Simulation summary

crystal	system	theory	remark	overall reaction energy per atom removed [eV]
(100) surface of β-ZrF4	reaction Zr* + 4 F* + 3 Zn(C2H5)2(g) → Zr vacancy + ZrF(C2H5)3(g) + 3 ZnF(C2H5)(g) at a top Zr atom (originally bonded to 6 F), 1.54 nm² cell	rev-vdW-DF2//r2SCAN+rVV10	r2SCAN+rVV10 missed its lab check on which materials etch	6.22
amorphous Al2O3 with 7.2 F/nm²	reaction Al* + 3 F* + 3 Hacac(g) → Al vacancy + Al(acac)3(g) + 3 HF(g) at a top Al atom (originally bonded to 2 O and 2 F), 1.11 nm² cell	ωB97M-V//r2SCAN+rVV10	r2SCAN+rVV10 missed its lab check on which materials etch; one patch of a glass that a learned potential made; the surface is metastable, as it has a lower form	1.82
(100) HfF4 surface	reaction Hf* + 4 F* + CH3SH(g) → Hf vacancy + HfF3(SCH3)(g) + HF(g) at a top Hf atom (originally bonded to 6 F), 1.52 nm² cell	r2SCAN+rVV10	this method missed its lab check on which materials etch	4.57
m-HfO2(-111) chlorinated to 9.2 Cl per nm²	reaction Hf* + 4 Cl* + TMEDA(g) → Hf vacancy + HfCl4(TMEDA)(g) (TMEDA = tetramethylethylenediamine) at a top Hf atom (originally bonded to 4 O and 3 Cl), 1.31 nm² cell	r2SCAN+rVV10	not checked against measurements; includes the strain of a crowded layer; may include a rearrangement of the surface	-0.36